First-principles data

compound, space group, case, method, remark, E_f [eV]
Ca4AuGa3, Pmm2, "neutral Ca vacancy (V_Ca) (next to 2 Au and 5 Ga), 32-atom supercell, referenced to the pure elements", HSE06, doubtful: it includes the strain energy of another functional's geometry, 2.21
HfRh6Si4, P-6m2, "neutral Rh on the Si site (Rh_Si) (9-fold site), 33-atom supercell, referenced to the pure elements", r2SCAN+SOC, -, 5.69
La2AuGe, P4/mmm, "neutral Ge vacancy (V_Ge), 32-atom supercell, referenced to the pure elements", MACE-MPA-0 (machine-learned potential), -, 1.02
HfRh2Zn, P4/mmm, "neutral interstitial C atom (C_i), 32-atom supercell, referenced to the pure elements", rev-vdW-DF2, doubtful: it includes the strain energy of another functional's geometry, 3.24
Sc8SiAs3Te4, R-3m, "neutral As vacancy (V_As), 32-atom supercell, referenced to the pure elements", PET-OMat-S (machine-learned potential), -, 3.73
In8P3As2Sb3, Cm, "neutral In vacancy (V_In) (site 3 of 8), 48-atom supercell, referenced to the pure elements", PBEsol, -, 3.33
Ga3AlAs2Sb2, Cmm2, "neutral As vacancy (V_As), 32-atom supercell, referenced to the pure elements", HSE06, doubtful: it includes the strain energy of another functional's geometry, 3.69
Ti6PtIn, Pm-3, "neutral C interstitial, 32-atom cell, from the pure elements", HSE06, doubtful: it includes the strain energy of another functional's geometry, 0.69
Ba4AgZn3, Pmm2, "neutral Ba vacancy (V_Ba) (next to 7 Zn), 32-atom supercell, referenced to the pure elements", PBEsol, doubtful: it relaxed to a cell whose proportions differ from the given one's by over 8%, 1.57
ScHfCuGa, F-43m, "neutral Hf vacancy (V_Hf), 32-atom supercell, referenced to the pure elements", r2SCAN, doubtful, 1.49
Ca8As5P, I-4, "neutral As self-interstitial (As_i), 28-atom supercell, referenced to the pure elements", r2SCAN, -, 0.27
MgZnO2, P63mc, "neutral interstitial Cu atom (Cu_i), 32-atom supercell, referenced to the pure elements", SCAN, doubtful: it includes the strain energy of another functional's geometry, 4.28
rubidium monouranate (Rb2UO4), I4/mmm, "neutral Rb self-interstitial (Rb_i), 35-atom supercell, referenced to the pure elements", r2SCAN, doubtful: it includes the strain energy of another functional's geometry, 0.53
Nb2IrRh, P4/mmm, "neutral Nb on the Ir site (Nb_Ir), 32-atom supercell, referenced to the pure elements", r2SCAN+D3(BJ)+SOC, doubtful: it includes the strain energy of another functional's geometry, 1.77
Al5PSb4, Imm2, "neutral Sb-on-P antisite, 70-atom cell, from the pure elements", PBEsol, -, 0.70
Fe4TiSi3, P4/mmm, "neutral Si vacancy (site 3 of 3), 32-atom cell, from the pure elements", PBEsol, -, 3.00
B2 WMo, -, "neutral W vacancy (V_W), 32-atom simulation cell, W-rich chemical potentials", PBEsol, -, 3.17
Zr2N2O, I4/mmm, "neutral Zr self-interstitial (Zr_i), 25-atom supercell, referenced to the pure elements", r2SCAN, -, 1.88
Ba4Mg2RhCu, P-6m2, "neutral Cu vacancy, 32-atom cell, from the pure elements", vdW-DF2, doubtful: it includes the strain energy of another functional's geometry, 0.82
ZrTiSi2Se2, P4mm, "neutral Ti vacancy (V_Ti), 48-atom supercell, referenced to the pure elements", r2SCAN+D3(BJ)-ATM, doubtful, 4.15
In8P7As, Pmmm, "neutral As-on-In antisite (site 3 of 4), 32-atom cell, from the pure elements", r2SCAN, -, 0.70
CaMg8Al4, C2/m, "neutral Mg self-interstitial (Mg_i), 26-atom supercell, referenced to the pure elements", MS-B86bl, doubtful: it includes the strain energy of another functional's geometry, 2.16
Y2Hf2N3, C2/m, "neutral N vacancy (V_N) (next to 3 Hf and 3 Y), 35-atom supercell, referenced to the pure elements", PET-OMat-S (machine-learned potential), -, 4.24
Ir3Al4, R-3m, "neutral Al vacancy (V_Al) (13-fold site), 28-atom simulation cell, Al-rich chemical potentials", r2SCAN, -, 3.60
Cd3SnSe4, P4/mmm, "neutral Sn-on-Cd antisite (site 2 of 2), 32-atom cell, from the pure elements", PBEsol, -, 0.10
YScCu, P31m, "neutral Y vacancy, 27-atom cell, from the pure elements", PBEsol, -, 2.79
Fe3IrSi4, R3, "neutral Si vacancy (V_Si) (next to 5 Fe, 2 Ir and 6 Si), 32-atom supercell, referenced to the pure elements", PBEsol, -, 2.58
MgIrZn2O6, R3, "neutral interstitial H atom (H_i), 40-atom supercell, referenced to the pure elements", MACE-MPA-0 (machine-learned potential), -, -1.34
Si8CGe7, Pmm2, "neutral Ge vacancy (V_Ge) (site 3 of 5), 32-atom supercell, referenced to the pure elements", PBEsol, -, 2.40
Ni7B3, P63mc, "neutral interstitial C atom (C_i), 40-atom simulation cell, Ni-rich chemical potentials", optPBE-vdW, doubtful: it includes the strain energy of another functional's geometry, 2.79
MnFe6CoB4, Cmm2, "neutral interstitial C atom (C_i), 36-atom supercell, referenced to the pure elements", MACE-MPA-0 (machine-learned potential), -, 2.53
Hf2TiV2S10, P-3m1, "neutral Ti on the vanadium site (Ti_V), 45-atom supercell, referenced to the pure elements", PET-OMat-S (machine-learned potential), doubtful: it includes the strain energy of another functional's geometry, -1.46